Computed values

interfacial diffusion of W at the Cu(111)/β-Si3N4(0001) coincidence interface, coincidence-site match of 9:1 surface cells, θ = 0°, Si3N4 strain -0.3%, -0.3% by PBEsol (remark: the same calculation in r2SCAN missed its lab check; an idealized interface) -> vacancy-mediated migration barrier of substitutional W on Cu sites along [-101], as an W–vacancy pair 1.43 eV, vacancy-mediated migration barrier of substitutional W on Cu sites along [1-21], as an W–vacancy pair 1.43 eV